Calculated properties

## NbO4V(001) (space group I41/a, #88), 7.6 Å film
DFT (r2SCAN) results
IP: 5.06 eV

## InSbSe3, sheet
hybrid DFT (HSE06) results
remark: doubtful
IP: 5.61 eV

## Al2SrTe4(100) (space group I422, #97), 16.4 Å film
TASK results
IP: 5.92 eV

## CsF2Tl(001) (space group C2/m, #12), 10.8 Å film
r2SCAN+D4 results
IP: 5.64 eV